crystal & symmetry & system & method & result \\
\hline
LaNa2BiS4 & P2/m & - & r²SCAN & hole mass (harmonic mean over directions) 0.587 m_e \\
YPt2Sn & P63/mmc & +1.5% uniaxial strain along [1-100] & r²SCAN & density of states within about 0.2 eV of the Fermi level 0.420 states/eV per atom; energy relative to the unstrained cell 2.091 meV/atom; uniaxial stress, positive in tension 2.209 GPa \\
Ag7Mg & Fmmm & - & HSE & volume 17.8 Å³ per atom \\
TiSn3S7Se & R3m & - & HSE & computed band gap 1.27 eV \\